Computed values

TiTaAl6 (C2/m, No. 12) (-2% biaxial strain parallel to (001)) was studied in PET-OMat-S (machine-learned potential), where its ΔE vs. the undeformed cell equals 9.727 meV per atom and its ⟨σ_∥⟩ (tension positive) equals -5.162 GPa.